{"formula": "SrNiPuS3", "sg": "Cmcm", "xc": "r2SCAN", "sulfur 3p band centre (filled states only, Fermi level at zero) [eV]": -3.90}
{"formula": "CaLa2Te3", "sg": "P-3m1", "xc": "r2SCAN+rVV10", "tellurium 5p band centre (filled states only, Fermi level at zero) [eV]": -3.94}
{"formula": "Ba2CuHfSe5", "sg": "Cmc2_1", "xc": "r2SCAN+rVV10", "selenium 4p band centre (filled states only, Fermi level at zero) [eV]": -2.30}
{"formula": "ScHfZr2As4", "sg": "P2/m", "xc": "r2SCAN", "arsenic 4s band centre (filled states only, Fermi level at zero) [eV]": -11.94, "As 4p electron count per atom (filled states)": 3.9, "arsenic 4p band centre (filled states only, Fermi level at zero) [eV]": -3.97}
{"formula": "LaNiP2", "sg": "I-4m2", "xc": "r2SCAN", "phosphorus 3p band centre (filled states only, Fermi level at zero) [eV]": -3.38}
{"formula": "La4GeAs2", "sg": "I-42d", "xc": "r2SCAN+rVV10", "germanium 4p band centre (filled states only, Fermi level at zero) [eV]": -1.62, "As 4s electron count per atom (filled states)": 1.5, "arsenic 4s band centre (filled states only, Fermi level at zero) [eV]": -10.60, "As 4p electron count per atom (filled states)": 3.7, "arsenic 4p band centre (filled states only, Fermi level at zero) [eV]": -2.76}
{"formula": "Cu2AlSe2S", "sg": "Cc", "xc": "r2SCAN", "sulfur 3p band centre (filled states only, Fermi level at zero) [eV]": -3.84}
{"formula": "Cs3Ag2PuBr9", "sg": "P-3m1", "xc": "r2SCAN+U", "plutonium 5f band centre (filled states only, Fermi level at zero) [eV]": -1.60, "Br 4p electron count per atom (filled states)": 5.5, "bromine 4p band centre (filled states only, Fermi level at zero) [eV]": -2.23}
{"formula": "K2InSb", "sg": "Pbcm", "xc": "r2SCAN+rVV10", "antimony 5s band centre (filled states only, Fermi level at zero) [eV]": -8.37, "Sb 5p electron count per atom (filled states)": 4.2, "antimony 5p band centre (filled states only, Fermi level at zero) [eV]": -1.34}
{"formula": "Sn4SbSe3", "sg": "I4/mmm", "xc": "r2SCAN+rVV10", "antimony 5p band centre (filled states only, Fermi level at zero) [eV]": -3.27, "Se 4p electron count per atom (filled states)": 4.5, "selenium 4p band centre (filled states only, Fermi level at zero) [eV]": -3.45}
{"formula": "Ga4BiAs3", "sg": "P-43m", "xc": "r2SCAN+rVV10", "bismuth 6p band centre (filled states only, Fermi level at zero) [eV]": -2.66, "As 4s electron count per atom (filled states)": 1.5, "arsenic 4s band centre (filled states only, Fermi level at zero) [eV]": -11.29, "As 4p electron count per atom (filled states)": 3.6, "arsenic 4p band centre (filled states only, Fermi level at zero) [eV]": -3.40}
{"formula": "Cs2TlTeSe", "sg": "P2_1/m", "xc": "r2SCAN+rVV10", "tellurium 5s band centre (filled states only, Fermi level at zero) [eV]": -10.75, "Te 5p electron count per atom (filled states)": 4.6, "tellurium 5p band centre (filled states only, Fermi level at zero) [eV]": -1.98, "Se 4p electron count per atom (filled states)": 5.0, "selenium 4p band centre (filled states only, Fermi level at zero) [eV]": -1.48}
{"formula": "Sc4InSiC2", "sg": "P-6m2", "xc": "r2SCAN", "silicon 3p band centre (filled states only, Fermi level at zero) [eV]": -2.00, "C 2p electron count per atom (filled states)": 3.5, "carbon 2p band centre (filled states only, Fermi level at zero) [eV]": -1.90}
{"formula": "BaThTe4", "sg": "C2/m", "xc": "r2SCAN+rVV10", "tellurium 5s band centre (filled states only, Fermi level at zero) [eV]": -11.35, "Te 5p electron count per atom (filled states)": 4.5, "tellurium 5p band centre (filled states only, Fermi level at zero) [eV]": -3.00}
{"formula": "Hf4W2C3P3", "sg": "C2/c", "xc": "r2SCAN", "phosphorus 3p band centre (filled states only, Fermi level at zero) [eV]": -4.07}
{"formula": "Nb3VC2P2", "sg": "P3m1", "xc": "r2SCAN", "phosphorus 3p band centre (filled states only, Fermi level at zero) [eV]": -4.29}